* bare amorphous InGaZnO4, surface In atom (bonded to 4 O, and to F of the adsorbate; 4.1 Å below the adsorbate-free surface's top heavy atom) beside reacted HF (split into F (on In and Zn) and H (on O)), coverage 0.86 per nm²: PBEsol ΔSCF on r2SCAN+rVV10 geometries (remark: its lab check passed, but had no case like this; one small patch, and a learned potential made the glass; its calibration, in a metal, may not carry over; other products may be lower) In 3d5/2 binding energy (referenced to the vacuum level of the adsorbate-free surface, calibrated to one measured line) 450.53 eV
* (111)-oriented bixbyite In$_{2}$O$_{3}$ with a bare surface, surface In atom (bonded to 4 O, and to Cl of the adsorbate; 0.9 Å below the adsorbate-free surface's top heavy atom; one of 2 alike) beside the adsorbed product of the step MoO2Cl2 → MoO2Cl* + Cl*, 0.56 nm⁻² coverage: HSE06 ΔSCF on r2SCAN+rVV10 geometries (remark: its lab check passed, but had no case like this; its calibration, in a metal, may not carry over; the product may have lower forms) In 3d5/2 binding energy (referenced to the vacuum level of the adsorbate-free surface, calibrated to one measured line) 449.91 eV